Crystal, System, Functional, Remark, Average energy above EV of the second-lowest majority-spin Ta d-derived level in the CB [eV], Lower edge of the second-lowest majority-spin Ta d resonance in the conduction band relative to the valence band maximum [eV], top of the second-lowest majority-spin Ta d level in the conduction band above the valence band edge [eV], "Occupation of the second-lowest resonant Ta d level in the conduction band, spin-majority channel [%]", on-site Ta contribution to the second-lowest majority-channel Ta d state in the conduction band [%]
"tantalum-doped rutile GeO2 (P42/mnm), 4.17% Ge-site substitution, 1.5×10²¹ cm⁻³", "without spin-orbit coupling, periodic arrangement of neutral dopant atoms, undoped bulk r2SCAN cell dimensions", DFT (r2SCAN), "not checked against measurements; dopant states pin the Fermi level, so the carrier count is an estimate", 4.72, 4.34, 5.04, 0.0, 60